Computed values

[DFT (PBEsol)] Ca2MnN3 (P-1): formation enthalpy = -1.0 eV/atom
[DFT (PBEsol)] HfGe3 (Cmcm): formation enthalpy = -0.4 eV/atom